GW (G0W0 from r2SCAN) gives MgZn2Te3 [Cc] a theoretical least direct gap of 3.00 eV, a quasiparticle weight at valence top of 0.78, a quasiparticle weight at conduction bottom of 0.80, a theoretical band gap with spin-orbit coupling of 2.74 eV and a theoretical least direct gap with spin-orbit coupling of 2.74 eV.
HSE predicts that α-FeSO4 [Cmcm] has a theoretical band gap of 4.21 eV.
r²SCAN predicts that HfZrNiP [P2_1/m] has a formation energy of -1.07 eV per atom.
r²SCAN gives TiSi2-type titanium digermanide a nearest neighbours (Ti–Ge) of 2.62 Å.